Calculated properties

Task: estimate the DFT (PBEsol) result for CsInI3 (space group #167) (using the CsInBr3 cell parameters).
Answer: mean distance to the nearest neighbour 3.025 Å and mean distance from the I site to its 2 nearest neighbours 2.864 Å